Computed values

When a neutral vacant Al site (next to 4 Pt and 3 Ru) in Al4NiPt4Ru3 in Cm (36-site supercell) is calculated with r2SCAN+SOC, the mean density of states in a window of roughly ±0.4 eV centred on E_F is 0.724 states/eV per atom.